## Cd$_{4}$Te$_{2}$SeS (space group I$\bar{4}$, no. 82)
HSE06 hybrid DFT results
computed least direct gap: 1.55 eV

## MgCdSi$_{2}$As$_{4}$ (space group I$\bar{4}$, no. 82)
r²SCAN+rVV10 results
density: 4.37 g/cm³
energy above competing phases: -1 meV/atom
cohesive energy: 3.43 eV/atom

## orthorhombic CaNbO$_{3}$
r2SCAN meta-GGA results
formation energy: -3.1 eV/atom

## Pd$_{3}$Cd (213) (space group I4/mmm, no. 139)
r2SCAN meta-GGA results
surface energy: 1.5 J/m2

## AgHg$_{2}$GaS$_{4}$ (120) (space group Pmn2$_{1}$, no. 31)
r²SCAN+rVV10 results
surface energy: 0.3 J/m2

## Ba$_{2}$MnO$_{4}$ (space group I4/mmm, no. 139)
r2SCAN meta-GGA results
formation energy: -2.7 eV/atom

## TaIrZn (space group Cmcm, no. 63)
r2SCAN meta-GGA results
density: 16.05 g/cm³
energy above competing phases: 178 meV/atom
cohesive energy: 5.85 eV/atom
states at Fermi level: 0.75 per eV per atom

## LaCo$_{3}$Si$_{2}$ (211) (space group Imma, no. 74), nonmagnetic calculation
r2SCAN meta-GGA results
surface energy: 1.9 J/m2

## Mg$_{2}$Ge$_{3}$O$_{8}$ (space group R$\bar{3}$m, no. 166)
HSE06 hybrid DFT results
complexity factor of the electrons in HSE06: 1
electron mass in HSE06, in the lightest direction: 0.31 mₑ
electron mass in HSE06, in the heaviest direction: 0.40 mₑ
least vertical distance from the electrons' band to the next, near its edge, in HSE06: 2.03 eV
assured complexity factor of the electrons in HSE06: 1
assured density-of-states mass of the electrons in HSE06: 0.33 mₑ

## SrB$_{2}$S$_{4}$ (space group R$\bar{3}$, no. 148)
r²SCAN+rVV10 results
net magnetic moment: 0.0 μB/atom

## Mg7Cd16Zn8VSe32 (space group P1)
r²SCAN+rVV10 results
formation energy: -0.9 eV/atom

## TaFeP (space group Pnma, no. 62)
r²SCAN+rVV10 results
computed band gap: 0.0 eV

## Mg2CdO3 (space group P-3m1), (10-12) surface
r2SCAN meta-GGA results
surface energy: 0.9 J/m2

## Ta$_{54}$C (space group P4/mmm, no. 123), nonmagnetic calculation
r2SCAN meta-GGA results
density: 16.57 g/cm³
cohesive energy: 7.91 eV/atom
states at Fermi level: 1.152 per eV per atom

## Ag$_{2}$InAlO$_{4}$ (space group P$\bar{3}$m1, no. 164)
HSE06 hybrid DFT results
computed band gap: 2.0 eV

## Cu2MgSiTe4 (space group No. 121)
HSE06 with spin-orbit coupling where it matters, averaged at 300 K, over all directions results
mean hole mass in HSE06: 0.45 mₑ